Task: estimate the r2SCAN+rVV10 result for Fm-3m Ag(111) on Fm-3m MnS(100).
Answer: shortest film–substrate distance 2.77 Å and interfacial dipole energy 0.58 eV

Task: estimate the r2SCAN meta-GGA result for NiAs2 on ZnO(10-10).
Answer: interface energy 1.52 J/m^2

Task: estimate the r2SCAN meta-GGA result for H as an interstitial at the interface of In0.5Ga0.5P on GaAs(001) (1.56×10¹⁴ per cm²).
Answer: E(solute at interface) − E(solute in bulk GaAs) -0.21 eV, E(solute at interface) − E(solute in bulk In0.5Ga0.5P) 0.05 eV, energy change on moving the impurity from the interior of GaAs to the interior of In0.5Ga0.5P -0.26 eV and change in the band discontinuities ΔE_v and ΔE_c (In0.5Ga0.5P minus GaAs) 0.02 eV

Q: What does r2SCAN+rVV10 give for Sr3GeO (100)/ZnTe (110)?
A: The interface separation energy is 1.21 J/m^2, the shortest film–substrate distance is 2.26 Å and the interfacial dipole energy is -2.04 eV.

Task: estimate the r2SCAN with HSE06 band edges result for the Si (001)–Cr3Si interface (remark: this method failed its lab check).
Answer: φ_Bn 0.55 eV and φ_Bp 0.57 eV

Q: What does r2SCAN+rVV10 with HSE06 band edges give for Bi2Se3 (0001)/tetragonal HfO2 (101)?
A: The band offset VBM(Bi2Se3) − VBM(HfO2) is 2.27 eV.

Task: estimate the r2SCAN+rVV10 with HSE06 band edges result for fcc Co (100)/tetragonal ZrO2 (001) (remark: this method failed a lab check: a barrier's change between two metals on one substrate).
Answer: φ_Bn 1.33 eV and φ_Bp 4.36 eV

Task: estimate the HSE06 + spin-orbit coupling result for Hg0.1875Zn0.8125Se/ZnSe on GaAs(001).
Answer: band offset CBM(ZnSe) − CBM(Hg0.1875Zn0.8125Se) 0.482 eV, band offset VBM(Hg0.1875Zn0.8125Se) − VBM(ZnSe) 0.177 eV, calculated band gap E_g of Hg0.1875Zn0.8125Se 1.659 eV and calculated band gap E_g of ZnSe 2.318 eV

Q: What does r2SCAN+rVV10 give for PdP2O6 (010)/rhombohedral GeTe (11-20)?
A: The shortest film–substrate distance is 1.98 Å.

Q: What does r2SCAN+rVV10 give for the Ti-terminated CaTiO3 (010) (orthorhombic perovskite structure)/Mo (110) interface (remark: this method failed a lab check: a work of adhesion's change between two substrates)?
A: The work of interfacial separation per unit area is 2.08 J/m^2, the work of adhesion (capped at twice the metal surface energy) is 2.08 J/m^2 and the contact angle is 113 °.

Q: What does r2SCAN+rVV10 give for V2GaC (0001)/GdAlO3 (110)?
A: The shortest film–substrate distance is 1.96 Å and the interfacial dipole energy is 1.48 eV.

Q: What does r2SCAN meta-GGA give for S in place of N at the interface of HfN(111) on GaN(0001) (2.85×10¹⁴ per cm²) (remark: the reference site may not be converged; a lone dopant may differ; an idealized interface; this method failed its lab check on Si and Ge)?
A: The E(solute at interface) − E(solute in bulk GaN) is -0.90 eV, the E(solute at interface) − E(solute in bulk HfN) is -1.10 eV and the energy change on moving the impurity from the interior of GaN to the interior of HfN is 0.19 eV.

Q: What does r2SCAN meta-GGA give for Sn_Ge at the NiGe(212)/Ge(001) interface (1.55×10¹⁴ per cm²) (remark: the Fermi level reaches a band edge; an idealized interface; this method failed its lab check)?
A: The n-type Schottky barrier height is 0.33 eV and the barrier height for hole injection from the contact is 0.03 eV.

Task: estimate the r2SCAN+rVV10 result for P63/mmc CuScO2(10-10) on I-42d CuPN2(110).
Answer: interface separation energy 1.63 J/m^2, shortest film–substrate distance 1.61 Å and interfacial dipole energy -0.94 eV

Q: What does r2SCAN with hybrid band edges give for the a-AlNdO3–GaN interface (remark: a learned potential made the glass; this method failed a lab check: barrier for electrons; 4f levels left out)?
A: The band offset CBM(AlNdO3) − CBM(GaN) is 2.082 eV.

Q: What does r2SCAN+rVV10 give for AlInAs2 (100) [zincblende (110)]/RbLuSe2 (10-14)?
A: The interface separation energy is 0.65 J/m^2, the shortest film–substrate distance is 2.45 Å and the interfacial dipole energy is 1.24 eV.